Q: What does r2SCAN-L give for a neutral V_Nb center in tetragonal Ba2GaNbO6 (space group P4/mmm, #123) (40-atom cell)?
A: The calculated widest band gap in the vicinity of the Fermi level is 2.395 eV and the calculated E_gap (HOMO-LUMO) is 0.000 eV.